Compound; Symmetry; System; Functional; Remark; Result
Al₂SbAs; Pmn2₁; periodic 2/2 multilayer; DFT-PBE; doubtful; "mean electronic relative permittivity 11.22; long-wavelength refractive index (mean over directions) 3.350"
Sn₂S₃Te; C2; -; GLLB-SC; -; mean electron mass 0.39 m_e
InGaSTe; -; 2D slab, parallel bilayer, S-on-Ga stacking; PET-OMat-S+D3(BJ) (machine-learned potential); -; binding energy of the two layers 0.313 J/m²
GeC; -; sheet; DFT-PBEsol; -; ionization energy 4.52 eV
TiCrN₂; P4/mmm; -; PET-OMat-S (machine-learned potential); -; bulk modulus 214 GPa
PtS₂; -; 2D slab, bilayer, parallel stacking, S over S; PBE+D3(BJ); -; binding energy of the two layers 0.268 J/m²
La4BiSbO4; P4/nmm; 2 + 2 superlattice; DFT (r2SCAN); doubtful; density of states within about 0.4 eV of the Fermi level 0.169 states/eV per atom
InS; -; 2D slab; HSE06@PBE; -; calculated band gap 2.67 eV